Simulation summary

DFT-HSE06 gives a Si dangling bond (backed by two Si and one O) with As in place of the Si near the interface of HfO2/SiO2 on Si(001) (0.6 Å into the Si from interface 1, the upper (001) face of Si against SiO2) (remark: one site in one model) an integrated spin density in charge state -2 of 0.00 Bohr magnetons, a shortest interatomic distance from the As atom to a bonded neighbour, Si, charge state -2 of 2.317 Å and an intrinsic atomic orbital (IAO) partial charge of As in charge state -2 of -0.41 e.

DFT-HSE06 predicts that interstitial H near the interface of SiO2 on Si(110) (0.0 Å into the Si from interface 2, bonded to 1 O at charge +1, bonded to 1 Si at charge -1) (remark: one site in one model; its depth differs with its charge) has an integrated spin density in charge state +1 of 0.00 Bohr magnetons, a shortest interatomic distance from the H atom to a bonded neighbour, O, charge state +1 of 0.973 Å and an intrinsic atomic orbital (IAO) partial charge of H in charge state +1 of 0.44 e.

DFT-HSE06 predicts that H interstitial near the o-Hf₀.₅Zr₀.₅O₂(100)/a-SiO₂ interface (4.1 Å into the orthorhombic Hf0.5Zr0.5O2 from interface 2, bonded to 1 O at charge +1, bonded to 1 Hf + 2 Zr at charge -1) (remark: one site in one model) has an integrated spin density in charge state -1 of 0.00 Bohr magnetons, a shortest interatomic distance from the H atom to a bonded neighbour, Hf, charge state -1 of 1.976 Å and an intrinsic atomic orbital (IAO) partial charge of H in charge state -1 of -0.25 e.

DFT-HSE06 gives a vacancy of Se in free-standing monolayer 1T-ZrSe2 (remark: the spin is unsure; a carrier spreads over the cell; such sites, shapes and spins missed their lab check) a net spin magnetic moment (q = 0) of 0.0 Bohr magnetons.

DFT-HSE06 predicts that Se-site Ti in free-standing 2H-MoSe₂ single layer (remark: such sites, shapes and spins missed their lab check) has a net spin magnetic moment (q = -1) of 1 Bohr magnetons, a dNN(Ti–Mo), q = -1 of 2.67 Å and a q_Bader(Ti), charge state -1 of 1.10 e.

DFT-HSE06 predicts that an undercoordinated C site (one dangling bond, three bonds to Si) occupied by B instead of C near the interface of SiO₂ on {0001}-oriented 4H-SiC (C-face (0001̄) 4H-SiC under study at interface 2 with SiO₂, defect depth 0.9 Å in the 4H-SiC) (remark: one site in one model) has an integrated spin density in charge state -1 of 1 Bohr magnetons, a shortest interatomic distance from the B atom to a bonded neighbour, Si, charge state -1 of 1.895 Å, an intrinsic atomic orbital (IAO) partial charge of B in charge state -1 of -0.93 e and a Hirshfeld spin population of the most spin-polarized atom, B, charge state -1 of 0.49 Bohr magnetons.

DFT-HSE06 predicts that an O vacancy with added 2 H near the interface of amorphous SiO2 on amorphous InGaZnO4 (model 2) (2.3 Å into the amorphous InGaZnO4 from interface 1) (remark: one site in one model) has an integrated spin density in charge state +2 of 0.00 Bohr magnetons.

DFT-HSE06 gives Mo-site Sn in free-standing 2H-MoTe₂ single layer (remark: may be a broken-symmetry spin state; such sites, shapes and spins missed their lab check) a net spin magnetic moment (q = -1) of 1 Bohr magnetons and a net spin magnetic moment (q = -2) of 0.0 Bohr magnetons.